First-principles data

crystal; space group; method; remark; enthalpy of formation [eV/atom]
YNi4Ga; Cmmm; r2SCAN; -; -0.47
Ga3NPSb; P3m1; TPSS; doubtful: it includes the strain energy of another functional's geometry; 0.01